[r2SCANh] cubic Co3O4 (tricobalt tetraoxide) (Fd-3m, cubic): formation energy = -1.5 eV/atom; vs experimental value: formation enthalpy -891 kJ/mol
[HSE06+D3] inverse spinel NFO (Imma, orthorhombic) (remark: D3 may have made this false): highest phonon at Γ with LO-TO splitting = 732 cm⁻¹
[r2SCANh] inverse spinel magnesium ferrite (Imma, orthorhombic): spin moment of Fe = 3.93 μB; vs experimental value: MgFe2O4 (spinel, Fd-3m): ordered moment 3.89 μB (for Fe, Fe3+ on tetrahedral A site, 14 mol% Mg on A sites, neutron diffraction)
[r2SCAN+D3] C15 LaRu2 (Fd-3m, cubic): formation energy = -0.1 eV/atom